First-principles data

crystal; space group; case; experimental value; theory; remark; electron band mass [m₀]
Bi2SnTeSe4; P1, No. 1; -; -; PBEsol; doubtful; 0.29
PbCdSSe; Cm, No. 8; cell parameters taken from PbHgSSe; -; r²SCAN; -; 0.23
Cs2ScI5; P4/mmm, No. 123; +0.75% uniaxial deformation along [001]; -; HSE06; doubtful; 2.39
Ba2AgSbO6; I4/m, No. 87; uniaxial [001] strain of +2.4%, laterally clamped; -; PBEsol; doubtful; 1.85
ordered NaIn0.5Ga0.5Te2; Amm2, No. 38; -; -; r²SCAN; -; 0.17
K2BaTa2O7; I4/mmm, No. 139; -; -; r2SCAN+rVV10; -; 0.46
thortveitite-type indium disilicate; -; +1.6% uniaxial deformation along [001]; -; r²SCAN; -; 0.38
BaSr2Ti3O9; P-3m1, No. 164; uniaxial [11-20] strain of +2.4%, laterally clamped; -; PBEsol; doubtful: the result may have an error that comes from the set-up or the analysis; 0.56
AlGaWO6; P-31c, No. 163; -; -; r²SCAN; doubtful; 1.83
niobium oxytriiodide; C2, No. 5; -; -; r2SCAN+D3(BJ); doubtful; 4.06
SnCdS2; P-3m1, No. 164; -; -; r²SCAN; -; 0.28
As2SO2; C2; +4.5% biaxial strain in the (001) plane, other dimensions held; -; LMBJ; doubtful; 1.13
ordered CuIn0.5Ga0.5Te2; I-42m, No. 121; -; -; r²SCAN; doubtful: the gap is so narrow that the bands may be inverted; 0.16
LiVRhTl; F-43m, No. 216; cell parameters taken from LiTaRhTl; -; EV93; -; 0.69
In3Al3P4As2; P3m1, No. 156; +3% (0001) biaxial strain, out-of-plane dimension fixed; -; PBEsol; -; 0.07
C2I4O2Pt2; C2/c, No. 15; +1.6% (010) biaxial strain; -; rev-vdW-DF2; doubtful; 2.24
H5NCl2; Imm2, No. 44; under +5.4% shear between [010] and [001]; -; r2SCAN+D3(BJ); -; 0.46
CsCl-type strontium oxide; -; -; SrO (Fm-3m): electron mass 0.77 m_e (polaron, Hall mobility); HSE06; -; 0.50
C6H18Cr2N12; R-3; at 2 GPa; -; r2SCAN+rVV10; -; 3.04
tetracyanoethylene; P21/c, No. 14; -; -; r2SCAN+D3(BJ); -; 1.39
Na2HCl; P4/mmm; -; -; rVV10; -; 0.43
CsScH2P2O8; P21/c, No. 14; +4.5% uniaxial deformation along [100]; -; HSE06; -; 1.24
Rb2MnI4; I4/mmm, No. 139; -; -; PBEsol; not the ground state; 0.86
Cd3BeSSe3; P3m1, No. 156; -; -; HLE17; -; 0.19